Crystal  System  Theory  Half of the polarisation reversal 2P_s along the c-axis [μC cm⁻²]
wurtzite GaN with B on 25% of the cation sites  stress-free, one quasi-random Ga36B12N48 cell, uniform polarization reversal through the layered hexagonal structure  DFT (r2SCAN)  143.8
Mg-doped wurtzite ZnO with Mg on 50% of cation sites  (0001) film at +2% biaxial strain, one quasi-random Zn24Mg24O48 cell, uniform polarization reversal through the layered hexagonal structure  DFT (r2SCAN)  70.8